First-principles data

[r²SCAN+rVV10] hydroxylated (-111) surface of monoclinic ZrO2, with 4.5 bridging OH groups per nm², reaction Ru(acac)2(CO)2 → RuC12H14O6* (in which its C bonds to the surface's O; Ru(acac)2(CO)2 = bis(acetylacetonato)dicarbonylruthenium), A = 1.33 nm² per cell: r(C–O) for the bond formed, product structure = 1.38 Å